Crystal & Space group & Case & Method & Remark & Result \\
\hline
hexagonal CuCNS & P63mc, #186 & Zn on the Cu site (Zn_Cu), substitution level 1/8 & r²SCAN & - & lattice constant a 3.797 Å; c 10.96 Å; avg. dopant–NN distance 1.989 Å; relative change in volume per atom 1.085 % \\
Zr3As2 & - & (001) film, about 10 Å thick, with Ti for the outermost Zr & HSE & - & magnetic moment per atom 0.18 μB/atom \\
NaPbIrH6 & F-43m & (110) surface, 5.2 Å film & HISS & - & ionisation energy 5.60 eV \\
PtAgF4 & Fmmm & Ir substituting for Pt, 1 in 4 & HISS & doubtful: it relaxed to a cell whose proportions differ from the given one's by over 8% & DOS within ~0.4 eV of EF 0.000 states/eV per atom; total spin moment per cell 5 μB; highest spin moment of any atom 1.297 μB \\